First-principles data

We ran r²SCAN+U on ZnCoFe₄O₈ [#216] and found that its E(lowest collinear) − E(spin spiral) is 0.0 meV per magnetic atom, its proportion of the spin-twist energy penalty cancelled by competing interactions is 50 %, its deviation from collinearity of the nearest mutually rotated spins in the spin spiral is 0.00 ° and its spin rotation per unit length along the spiral propagation direction is 0 ° per nm.